Computed values

Formula & System & Method & Mean Born effective charge on Zr atoms [e] & Mean Born effective charge on O atoms [e] \\
\hline
ZrO$_{2}$ (Pca2₁) & (001) film, ε$_{xx}$ = ε$_{yy}$ = -3% & r2SCAN+rVV10 & 5.39 & -2.69 \\